GFN1-xTB (tight binding) run on AlGaP2 [R3m], +0.75% biaxial strain in the (0001) plane finished: E_strained − E_unstrained = 1.160 meV atom⁻¹, average in-plane stress (σxx + σyy)/2 (tensile > 0) = 1.120 GPa
CHGNet 0.3.0 (machine-learned potential) run on Cu2In [Cmcm], +1.5% biaxial strain in the (001) plane, other dimensions held finished: E_strained − E_unstrained = 2.246 meV atom⁻¹, average in-plane stress (σxx + σyy)/2 (tensile > 0) = 1.474 GPa